First-principles data

CoF$_4$Na [Cmmm, no. 65] (-1% biaxial strain in the (001) plane) was studied in DFT-PBEsol, where its magnetic moment equals 0.67 μB per atom. InLaSb [I4$_1$md, no. 109] was studied in SevenNet-0 (machine-learned potential) (remark: doubtful: it relaxed to a cell whose proportions differ from the given one's by over 8%), where its volume equals 33.0 Å³ per atom. In the lab, HfO4Si (phase not stated) shows a density of 6.97 g/cm³. HfO$_4$Si [P6$_3$mc, no. 186] was studied in DFT-r2SCAN, where its density equals 3.263 g/cm³, its mean distance to the nearest neighbour equals 1.671 Å, its lattice constant a equals 5.802 Å, its lattice constant c equals 9.446 Å and its mean distance from the Hf site to its 4 nearest neighbours equals 1.931 Å. Within GFN1-xTB (tight binding), C$_3$Si [P$\bar{4}$m2, no. 115] (+2% biaxial strain in the (001) plane) is found to have a volume of 8.4 Å³ per atom.